We ran rev-vdW-DF2 on HfHNCl(ads) on HfN(100) with Hf/N termination and found that its Hf-H bond length within the adsorbate is 1.98 Å and its Hf-N bond length within the adsorbate is 1.86 Å.